GGA-PBE run on AlGaNP (Pm, #6), SL with (m, n) = (1, 1) finished: average nearest-neighbor distance for aluminum atoms = 1.963 angstrom, average nearest-neighbor distance for gallium atoms = 2.069 angstrom
PET-MAD-S 1.6 (machine-learned potential) run on fluorite-type strontium dichloride (Fm-3m, #225) finished: formation energy = -2.88 eV atom⁻¹; vs measured: formation enthalpy = -828.4 kJ/mol, or -2.862 eV/atom (298 K)